Calculated properties

[HSE06-D3(BJ)//r²SCAN+rVV10] α-cristobalite SiO2(101) with 4.9 single silanols per nm², etch step (*O)3SiF + Cl2(g) → (*O)2SiClF + *OCl (Cl2 breaking the Si-O back bond), 1.63 nm² cell (remark: not checked against measurements): adsorption energy before reaction (negative if bound) = -0.35 eV, reaction energy (from the separated reactants to the product) = 1.94 eV, reaction energy (from the separated reactants to the product, at the best site found) = 1.82 eV
[transition-state theory on r²SCAN+rVV10] a single Co adatom on graphene under 1.5% of biaxial tension (remark: this method missed its lab check on barriers; functionals disagree on its spin): rate per path of hopping in the easiest direction (25 °C) = 7.4e+10 s⁻¹, rate per path of hopping in the easiest direction (100 °C) = 1.7e+11 s⁻¹
[RPBE//rev-vdW-DF2] the reaction Al(acac)I* → Al(acac)* + I* on Al-terminated NiAl(100), acac: acetylacetonate (remark: close to its periodic image, so may depend on the cell's size): activation barrier from the adsorbed reactant = 0.61 eV
[r²SCAN+rVV10] amorphous phase of GeS2, reaction Ge-S + HCl → Ge-Cl + H-S of one molecule with one Ge-S bond, one typical bond, r = 2.21 Å, θ(Ge–S–Ge) = 98°, nearest neighbors of attacked Ge: 4 S, of leaving S: 2 Ge (remark: a learned potential made the glass): theoretical gap of the cell at Γ (before the molecule comes) = 1.50 eV, theoretical gap of the cell at Γ (with the molecule beside it, before it reacts) = 1.46 eV, theoretical gap of the cell at Γ (in the product) = 1.38 eV
[r²SCAN] HfC [Fm-3m], Sn diffusion by exchange with a vacancy, occupying the C lattice site, associated with a missing C atom (remark: this method missed its lab check): activation energy of diffusion at a fixed vacancy concentration = 3.48 eV
[ωB97M-V/C-PCM//B3LYP-D4] In–P bond cleavage in In(OH)2(H2O)-PH2 (a cluster model of InP) by OH⁻ in aqueous solution, hydrolysis reaction, 4 additional explicit waters, etchant concentration 1 mol/L (remark: this method missed its lab check; includes the metal's uptake of water; the metal may hold too few waters): Gibbs energy of the reactant complex relative to the separated reactants (25 °C) = -62.0 kJ/mol, Gibbs energy of the first transition state relative to the separated reactants (In-P breaks, 25 °C) = 40.6 kJ/mol, Gibbs energy of the intermediate relative to the separated reactants (with the bond broken and no new group other than water on the metal, 25 °C) = 35.8 kJ/mol, Gibbs energy of the second transition state relative to the separated reactants (H transfer, 25 °C) = 41.3 kJ/mol, Gibbs energy of the product complex relative to the separated reactants (25 °C) = -22.5 kJ/mol
[r²SCAN] cubic In2O3, Mo-vacancy pair (MoIn–VIn), at In sites with 6 O neighbors (average 2.19 Å) and 6 O neighbors (average 2.19 Å), spin moment 0 μB in the +2 charge state and 1 μB in the +1 charge state, with the +1 charge state in a metastable structure (remark: one charge is never the lowest (negative U); from an extrapolated curve; such values missed their lab check): relaxation energy (charge +1, from the geometry of charge +2) = 0.83 eV, Huang Rhys factor (charge +1, from the geometry of charge +2) = 21
[rev-vdW-DF2] breakup of surface-bound SiClI2 into surface-bound SiI2 and Cl fragments on (021)-oriented, Si-terminated C49 TiSi2 (crystal axes chosen so that a < c < b) (remark: this method missed its lab check; the surface itself rearranges; an adsorbate has partly split): activation barrier from the adsorbed reactant = 0.54 eV
[r²SCAN-D4/SMD//B3LYP-D4] wet chemical oxidation of the Si-Si bond in silicon (cluster model Si(OH)3-SiH(SiH3)2) by aqueous HO2⁻, stepwise oxidation mechanism, 3 additional explicit waters, etchant concentration 1 mol/L (remark: this method missed its lab check): Gibbs energy barrier at 25 °C (largest rise from the reactants or any minimum reached first) = 36.2 kJ/mol, log10 of the Eyring rate per bond in s⁻¹ (25 °C, 1 mol/L of etchant) = 6.4
[HSE06] wurtzite AlN, Si-Zn pair (SiAl–ZnAl), most stable configuration of each charge state (remark: not checked against measurements): change in formation energy at a hydrostatic volume change of -1.5% (charge +1, Fermi level at the valence band top) = 10 meV, change in formation energy at a hydrostatic volume change of +1.5% (charge +1, Fermi level at the valence band top) = -12 meV, change in formation energy at -2% biaxial strain in the (001) plane (charge +1, Fermi level at the valence band top) = -61 meV, change in formation energy at +2% biaxial strain in the (001) plane (charge +1, Fermi level at the valence band top) = 76 meV, change in formation energy at -1% strain under uniaxial stress along [100] in the most favourable orientation (charge +1, Fermi level at the valence band top) = -20 meV, change in formation energy at +1% strain under uniaxial stress along [100] in the most favourable orientation (charge +1, Fermi level at the valence band top) = 9 meV
[optB88-vdW//rev-vdW-DF2] SiH3SiH2 adsorbed on Si-terminated CoSi2(111) precovered with 3.4 (EtCp) per nm², 1.49 nm² cell (remark: the same calculation in rev-vdW-DF2 missed its lab check on clean surfaces; the layer has a lower arrangement that the search missed): formation energy (against SiH4(g) and H2(g)) = -0.24 eV
[optB88-vdW//rev-vdW-DF2] adsorbed HfNI3 on Hf/N-terminated HfN(100) (remark: the same calculation in rev-vdW-DF2 missed its lab check): formation energy (against Hf(s), HI(g), NH3(g) and H2(g)) = -8.85 eV
[r²SCAN+rVV10] clean Si(001)-2×1, band of the twist of GeH2 bonded to two Ge (one mode per cell) at the reacting site after the step Ge2H6(g) → Ge2H5* + H* (at the two atoms of one dimer (bare Si and bare Ge)), 2.4 nm² cell (remark: not checked against measurements; the product may have lower forms): infrared intensity (per cell, field normal to the surface) = 0.3 km/mol
[r²SCAN] amorphous InGaZnO4 of low density (5.24 g/cm³), O atom (bonded to 1 In, 1 Ga and 1 Zn; 2.90 Å from the defect) at interstitial H (charge +1; as a hydroxyl; nearest metals Ga at 2.4 Å, Ga at 2.6 Å, In at 2.8 Å, In at 3.1 Å and Zn at 3.3 Å) (remark: such values missed their lab check; a learned potential made the glass; includes a lasting rearrangement of the glass): quadrupole coupling C_Q of ¹⁷O = 5.12 MHz, field-gradient asymmetry η = 0.24
[HSE06 + transition-state theory with a kT/h prefactor] a regular O atom near the interface of Al2O3 on cation-terminated In0.5Ga0.5As(001), 1.5 Å into the amorphous Al2O3 from interface 2, the lower cation-terminated (001) face of In0.5Ga0.5As against Al2O3, total charge +1, reaction: H in a bond of the channel → H on the interface's O (remark: one path at one site in one model; the bonds that change differ from those named; not checked against measurements): log10 of the zero-point-corrected forward rate per second (at 125 °C) = 1.6, log10 of the zero-point-corrected forward rate per second (at 400 °C) = 6.4
[HSE06 ΔSCF on r²SCAN+rVV10 geometries] Al2O3 (amorphous, 7.2 surface OH per nm²), C atom (bonded to 3 H and C; one of 12 alike) of intact adsorbed Hf(OtBu)4, adsorbed at a surface density of 0.45 × 10¹⁴ per cm² (remark: not checked against measurements; one small patch, and a learned potential made the glass; the surface is metastable, as it has a lower form; partly dissociated, with a bond stretched by over 18%; a bond of the surface opens): core-level C 1s binding-energy shift (relative to C bonded to 3 H and C in gaseous Hf(OtBu)4) = -0.51 eV
[harmonic transition-state theory on RPBE//rev-vdW-DF2] surface reaction ZrBr4* + AlI3* → AlBrI3* + ZrBr3* on Al-terminated D0_23-ZrAl3(110) (remark: further bonds break past the saddle): log10 of the forward rate constant in s⁻¹ (200 °C, per site at unit coverages) = -2.2, log10 of the forward rate constant in s⁻¹ (300 °C, per site at unit coverages) = 0.6, log10 of the forward rate constant in s⁻¹ (400 °C, per site at unit coverages) = 2.5, log10 of the backward rate constant in s⁻¹ (300 °C, per site at unit coverages) = 10.6
[r²SCAN+rVV10] Si on W's site beside a vacancy of Se in free-standing monolayer 2H-WSe2 (remark: such values missed their lab check): transition level above valence band (+1/0) = 0.08 eV, transition level below conduction band (+1/0) = 1.63 eV, transition level relative to the vacuum level (+1/0) = -5.27 eV, transition level above valence band (0/-1) = 1.01 eV, transition level below conduction band (0/-1) = 0.69 eV, transition level relative to the vacuum level (0/-1) = -4.33 eV
[r²SCAN+rVV10] a-HfO2 terminated by OH at an areal density of 6.7 nm⁻², band of the O-H stretch of OH bonded to Hf (one mode per cell) at the reacting site before the step O-H* + SiMe3(NMe2) → O-SiMe3* + HNMe2, lateral cell size 1.2 nm² (remark: not checked against measurements; one small patch, and a learned potential made the glass): infrared intensity (per cell, field normal to the surface) = 9.2 km/mol
[HSE06+D3(BJ)] S vacancy near the interface of an amorphous HfO2 layer on a WS2 monolayer, 1L-WS2 side of interface 1, defect-interface separation 1.5 Å (remark: one site in one model; one charge is only metastable; this method missed its lab check): transition level above valence band of monolayer WS2 (-1/-2) = 2.16 eV
[HISS] gallium vacancy near the interface of SiO2 with the two polar faces of Al0.25Ga0.75N, 1.2 Å into the Al0.25Ga0.75N from interface 2, the N face, (000-1), of Al0.25Ga0.75N against SiO2, at a site bonded to 4 N, Fermi level at the VBM of Al0.25Ga0.75N, against α-Ga (remark: one site in one model; includes a wider rearrangement of the stack; not converged with the cell's size; a hybrid's energy for a metal is a doubtful reference; not checked against measurements): formation energy (charge +2) = 1.65 eV, formation energy (charge +1) = 3.85 eV, formation energy (charge 0) = 6.35 eV
[PBE0-D3(BJ)/SMD//B3LYP-D4] the aqueous cleavage of the Si-O bond of Si(OH)3-OH by water (helped by F⁻), 3 further explicit waters, etchant at 1 mol/L, associative path (remark: this method missed its lab check): Gibbs energy of the product complex relative to the separated reactants (25 °C) = -0.3 kJ/mol
[LDA] bilayer of WSiGeN4 (N-Ge-N-W-N-Si-N from the bottom) on WSi2N4 sliding from AbBcBbA BaAcAaB to AbBcBbA CbBaBbC stacking, stacking order: bottom → top, anions: uppercase, in-plane lattices: strained to match (remark: not checked against measurements): peak interlayer shear stress (out of AbBcBbA BaAcAaB stacking) = 1148 MPa
[r²SCAN] amorphous Ga-Zn oxide (Ga:Zn = 5:1), Zn atom (bonded to 4 O and 1 H; to 4 O without the defect; 1.74 Å from the defect) at an O vacancy holding two H (charge 0; as two H on metals; the missing O was bonded to 3 Ga; nearest metals Ga at 1.8 Å, Ga at 2.1 Å, Ga at 2.2 Å, Ga at 3.1 Å and Zn at 3.4 Å) (remark: not checked against measurements; a learned potential made the glass; with the core hole its sign may differ): initial-state Zn 1s binding-energy shift (relative to its element's mean in the defect-free film) = 0.41 eV, initial-state Zn 1s binding-energy shift (relative to the same atom without the defect) = 0.01 eV